AlMn2Nb2 (space group C2/m, #12)
functional: PBEsol
rigidity modulus: 90 GPa
Young's modulus of elasticity: 235 GPa

Ti3P-type Ta3Si, (100) facet
functional: r2SCAN
surface energy γ: 2.94 J/m^2

Nb2Li7O9 (space group P-1, #2), start: HSE06
functional: DFT (HSE06)
bandgap of the HSE06 calculation used as input to G0W0: 2.93 eV

pseudowollastonite-type barium metagermanate (space group C2/c, #15), (10-1) facet
functional: r2SCAN
ionisation energy: 6.17 eV